compound & space group & system & functional & remark & result \\
\hline
luzonite-type Ga$_{3}$AlAs$_{4}$ & - & excess electron self-trapped as a small polaron & r2SCAN & no self-trapped carrier was found & polaron binding energy 0.00 eV \\
Ca2MgWO6 & P21/c & self-trapped electron & r2SCAN & - & polaron binding energy 0.54 eV; energy level below the conduction band minimum 1.53 eV; lattice distortion energy 0.99 eV; hopping barrier 0.23 eV \\
Ba3V2O8 & R-3m & self-trapped hole & r2SCAN & - & polaron binding energy 0.68 eV; trap level above the valence band edge 2.14 eV; lattice distortion energy 1.46 eV; hopping barrier 0.12 eV \\
Ag$_{2}$MgGeS$_{4}$ & I$\bar{4}$, tetragonal & self-localized hole & r2SCAN & no self-trapped carrier was found & polaron binding energy 0.00 eV \\
scrutinyite-type SnO$_{2}$ & - & self-localized hole & r2SCAN & - & polaron binding energy 0.66 eV; trap level above the valence band edge 1.79 eV; lattice distortion energy 1.13 eV \\
ScVO$_{2}$(SeO$_{3}$)$_{2}$ & P2$_{1}$/c, monoclinic & excess electron self-trapped as a small polaron & r2SCAN & - & polaron binding energy 0.82 eV; energy level below the conduction band minimum 1.71 eV; lattice distortion energy 0.89 eV \\
Rb$_{2}$MoO$_{2}$F$_{4}$ & Ama2, orthorhombic & excess electron self-trapped as a small polaron & r2SCAN & - & polaron binding energy 1.09 eV; energy level below the conduction band minimum 2.29 eV; lattice distortion energy 1.20 eV; hopping barrier 0.28 eV \\
Zn$_{2}$TaN$_{3}$ & Cmc2$_{1}$, orthorhombic & excess electron self-trapped as a small polaron & r2SCAN & no self-trapped carrier was found & polaron binding energy 0.00 eV \\